Computed values

According to r2SCAN+rVV10 shifted to the HSE06 gap, C5H9N9 (P21/m) has a refractive index at long wavelengths of 1.73, an electronic permittivity of 3.00, a refractive index at 589 nm of 1.76, a birefringence at long wavelengths of 0.324, a birefringence at 589 nm of 0.355 and a Abbe number of 33.
At the r2SCAN+U+rVV10 shifted to the HSE06 gap level, PbMnCl5 (C2/c) shows a refractive index at long wavelengths of 2.05, an electronic permittivity of 4.21, a refractive index at 589 nm of 2.19, a birefringence at long wavelengths of 0.260, a birefringence at 589 nm of 0.373 and an onset of direct absorption at 1 per μm of 2.37 eV.
According to r2SCAN+rVV10 shifted to the HSE06 gap, Rb$_2$LaPuTe$_4$ (P2/m, No. 10) has a refractive index at long wavelengths of 2.36, an electronic permittivity of 5.56, a refractive index at 589 nm of 2.60, a birefringence at long wavelengths of 0.194, a birefringence at 589 nm of 0.325 and an onset of direct absorption at 1 per μm of 2.11 eV.
At the r2SCAN shifted to the HSE06 gap level, Na2CeCu2Se4 (C2/m, monoclinic) shows a refractive index at long wavelengths of 2.79, an electronic permittivity of 7.79, a refractive index at 589 nm of 3.30, a birefringence at long wavelengths of 0.484, a birefringence at 589 nm of 1.159 and an onset of direct absorption at 1 per μm of 1.18 eV.
At the r2SCAN+rVV10 shifted to the HSE06 gap level, C$_8$H$_9$ClO$_2$ (Pnma, No. 62) shows a refractive index at long wavelengths of 1.75, an electronic permittivity of 3.06, a refractive index at 589 nm of 1.79, a birefringence at long wavelengths of 0.127, a birefringence at 589 nm of 0.145 and a Abbe number of 25.
According to r2SCAN+rVV10 shifted to the HSE06 gap, Na2ThBr6 (Pnnm, orthorhombic) has a refractive index at long wavelengths of 1.78, an electronic permittivity of 3.15, a refractive index at 589 nm of 1.81, a birefringence at long wavelengths of 0.021, a birefringence at 589 nm of 0.022 and a Abbe number of 32.
At the r2SCAN+rVV10 shifted to the HSE06 gap level, CsLiLaCl$_5$ (C2/c, No. 15) shows a refractive index at long wavelengths of 1.62, an electronic permittivity of 2.63, a refractive index at 589 nm of 1.64, a birefringence at long wavelengths of 0.029, a birefringence at 589 nm of 0.031 and a Abbe number of 44.
According to r2SCAN shifted to the HSE06 gap, GaSnF$_5$ (Immm, No. 71) has a refractive index at long wavelengths of 1.63, an electronic permittivity of 2.65, a refractive index at 589 nm of 1.66, a birefringence at long wavelengths of 0.015, a birefringence at 589 nm of 0.013 and a Abbe number of 29.